DFT results

Formula	Space group	Functional	Remark	Largest spin moment on one atom [μB]
BaNi2Ge2O7	I4/mmm	DFT (r2SCAN)	not the ground state	1.675